Task: estimate the r2SCAN0 result for NaLiCl2 (I41/amd, no. 141).
Answer: calculated band-gap energy 8.2 eV

Task: estimate the HSE06 result for LaCuSiS4 (I-4, no. 82).
Answer: calculated band-gap energy 1.7 eV

Q: What does HSE06 give for TlInTe2 (thallium indium telluride) (I-4m2, no. 119)?
A: The calculated band-gap energy is 0.9 eV.
In the lab, TlInTe2 (I4/mcm) shows a band gap of 0.86 eV (indirect).

Task: estimate the r2SCAN+U result for SrFe2O(BO3)2 (R-3).
Answer: calculated band-gap energy 3.4 eV

Q: What does r2SCAN+U give for Mn3VO6 (R3)?
A: The calculated band-gap energy is 1.0 eV.

Task: estimate the DD-r2SCANH with spin-orbit coupling result for TlTaB2O6 (Pmn21, no. 31).
Answer: calculated band-gap energy 6.0 eV

Task: estimate the r²SCAN result for Co8Te (I4/mmm, no. 139).
Answer: calculated band-gap energy 0.0 eV

Q: What does r²SCAN give for Ti2V3P3 (P63/mcm, no. 193)?
A: The calculated band-gap energy is 0.0 eV.

Q: What does an optimally tuned hybrid with PBEsol's permittivity give for Tb3ScS6 (R3, no. 146) (permittivity: PBEsol) (remark: 4f levels left out)?
A: The calculated band-gap energy is 3.5 eV.

Task: estimate the PBE+D3 result for (C3NSCl3)2(Cl2) (P-1, no. 2).
Answer: calculated band-gap energy 3.0 eV

Q: What does DD-r2SCANH give for KCaCl3 (Cmcm)?
A: The calculated band-gap energy is 8.9 eV.

Q: What does HSE06 give for Zn2SeS (P63mc)?
A: The calculated band-gap energy is 2.6 eV.

Q: What does HSE06 give for Ba2EuWO6 (Fm-3m, no. 225)?
A: The calculated band-gap energy is 0.5 eV.

Task: estimate the PBE0 result for K2Mg(CO3)2 (dipotassium magnesium dicarbonate) (R-3m, no. 166).
Answer: calculated band-gap energy 7.0 eV

Q: What does HSEsol give for Na2BeAs2 (P-421m, no. 113)?
A: The calculated band-gap energy is 1.1 eV.

Task: estimate the r2SCAN+rVV10 result for TiPO3F3 (Pca21, no. 29).
Answer: calculated band-gap energy 3.6 eV

Q: What does r2SCAN+U+rVV10 give for VI2 (Pnnm)?
A: The calculated band-gap energy is 2.0 eV.

Q: What does HSE06 give for Ba2CuZn2Sb3 (P63/mmc, no. 194)?
A: The calculated band-gap energy is 0.0 eV.

Q: What does HSE06 give for Ba3In2W2O12 (P-4m2, no. 115)?
A: The calculated band-gap energy is 4.5 eV.

Task: estimate the HSE06 result for LuSCl (Pmmn, no. 59).
Answer: calculated band-gap energy 3.9 eV

Task: estimate the r2SCAN+U result for Mn2O3 (dimanganese trioxide) (R-3, no. 148).
Answer: calculated band-gap energy 0.0 eV
Experimentally, Mn2O3 (ζ, perovskite, P-1) has a band gap of 0.45 eV (direct).

Q: What does r2SCANh give for NaLiZnCl4 (I-4, no. 82)?
A: The calculated band-gap energy is 6.0 eV.

Task: estimate the HSE06 result for NaSnSb (P63mc, no. 186).
Answer: calculated band-gap energy 0.2 eV

Task: estimate the r2SCAN+rVV10 result for TlBiO2 (P21/m, no. 11).
Answer: calculated band-gap energy 1.5 eV